Computed values

PET-OMat-S (machine-learned potential) run on WSiO4 (space group P4/mmm), at 5 GPa finished: volume = 9 Å³ per atom
DFT-LDA run on Mg4SSeTe2 (space group Aem2) finished: energy relative to the Pmm2 order = -18.30 meV/atom
SevenNet-0 (machine-learned potential) run on Pb2HfZrO6 (space group P4/mmm) finished: lowest optical phonon at the zone centre (negative if imaginary) = -127.9 cm⁻¹
DFT (PBE) run on CdPbSSe (space group P3m1) finished: lowest optical phonon at the zone centre (negative if imaginary) = 24.00 cm⁻¹